PBEsol on HSE06 geometries predicts that an aluminum-site vacancy paired with a fluorine substitutional on oxygen in corundum (Al₂O₃) (q = 0, S = 1, approximate C1 symmetry) has a total spin-up minus spin-down population of the Al atoms of -0.01 electrons, a total spin-up minus spin-down population of the F atoms of 0.00 electrons and a total spin-up minus spin-down population of the O atoms of 2.01 electrons.